Formula  Space group  Case  Functional  Remark  Result  experiment
monoclinic Ba2LaNbO6  C2/m  Cd(Nb), 1/4 substitution  vdW-DF-C09  doubtful  calculated widest gap near the Fermi level 2.510 eV  -
alpha-copper indium selenide  -  W(Cu), 25% W substitution  HSE06 hybrid DFT  -  calculated widest gap near the Fermi level 0.216 eV; calculated gap between filled and empty levels 0.000 eV  undoped CuInSe2 (chalcopyrite, I-42d): band gap = 1.02 eV (approximate)
SbSBr  C2/m  -  HSE06+D3(BJ)  -  calculated widest gap near the Fermi level 2.143 eV; calculated gap between filled and empty levels 2.143 eV  SbSBr (SbSI type, Pnma): band gap = 2.22 eV
tetragonal MgBeSi2As4  I-4  V(Si)⁰ (site 2 of 2), 64 atoms per supercell  revPBE0  -  calculated widest gap near the Fermi level 0.846 eV; net spin moment of the cell 2 μB; largest spin moment on one atom 0.208 μB  -
tetragonal Mg2HgZnTe4  P-4m2  In(Zn), 1/4 substitution  HSE06 hybrid DFT  -  calculated widest gap near the Fermi level 1.413 eV; calculated gap between filled and empty levels 0.000 eV  -
cubic Rb2VMnF6  Fm-3m  -  HSE06 hybrid DFT  -  calculated widest gap near the Fermi level 3.614 eV; calculated gap between filled and empty levels 3.614 eV; largest spin moment on one atom 4.639 μB  -
rhombohedral NaRhSe2  R3m  -  r2SCAN meta-GGA  -  calculated widest gap near the Fermi level 0.802 eV; calculated gap between filled and empty levels 0.802 eV  -
cubic Sr6TiO8  Fm-3m  Ba(Sr), 1/12 substitution  SG4  -  calculated widest gap near the Fermi level 2.914 eV; calculated gap between filled and empty levels 2.914 eV  -
rhombohedral Ge2ZrTiO6  R3m  Ga(Ge) (site 2 of 2), 1/6 substitution  DD-RSH-CAM  -  calculated widest gap near the Fermi level 2.025 eV; calculated gap between filled and empty levels 2.025 eV; net spin moment of the cell 1 μB; largest spin moment on one atom 0.443 μB  -
tetragonal Ga4BAs5  I-4  -  HSE06 hybrid DFT  -  calculated widest gap near the Fermi level 1.855 eV; calculated gap between filled and empty levels 1.855 eV  -
cubic hafnium vanadate  Pa-3  -  DD-RSH-CAM  -  calculated widest gap near the Fermi level 5.874 eV; calculated gap between filled and empty levels 5.874 eV  -
orthorhombic La3InO6  Cmc21  Pb(In), 1/4 substitution  r2SCAN meta-GGA  -  calculated widest gap near the Fermi level 1.612 eV; calculated gap between filled and empty levels 0.710 eV  -